Simulation summary

PBEsol ΔSCF on r²SCAN+rVV10 geometries predicts that a surface Hf atom (bonded to 6 O, and to F of the adsorbate; 3.3 Å below the adsorbate-free surface's top heavy atom) beside intact adsorbed CH2F2 on amorphous HfO₂ with a surface OH density of 6.7 nm⁻² (0.84 nm⁻² coverage) (remark: its lab check passed, but had no case like this; one small patch, and a learned potential made the glass; less sure for a transition metal in a compound) has a Hf 4f7/2 binding energy shift relative to the substrate peak of 0.32 eV.